Calculated properties

A C atom (bonded to 3 H and C; one of 3 alike) of intact adsorbed dicobalt hexacarbonyl tert-butylacetylene on monoclinic HfO2 (-111) surface after fluorination (18.3 × 10¹⁴ F atoms/cm²) (coverage 0.76 per nm²) was studied in HSE06 ΔSCF on r2SCAN+rVV10 geometries (remark: not checked against measurements; the surface is metastable, as it has a lower form; a bond of the surface opens; less sure, as electrons probably drifted into a level that the hole pulls down), where its core-level C 1s binding-energy shift (relative to C bonded to 3 H and C in gaseous CCTBA) equals 0.20 eV.